Computed values

Calculations on Ru4AuAl5 (No. 123) with r2SCAN meta-GGA yield an interband ε2 (0.5 eV) of 52, an interband ε2 (0.75 eV) of 20, an interband ε2 (1 eV) of 12, an interband ε2 (1.25 eV) of 12, an interband ε2 (1.5 eV) of 7.0 and an interband ε2 (2 eV) of 9.3.
Calculations on Rb2U3ZrO12 (No. 166) with r2SCAN meta-GGA yield a nearest neighbours (U–O) of 2.00 Å, a nearest neighbours (Zr–O) of 2.09 Å and a nearest neighbours (Rb–O) of 3.41 Å.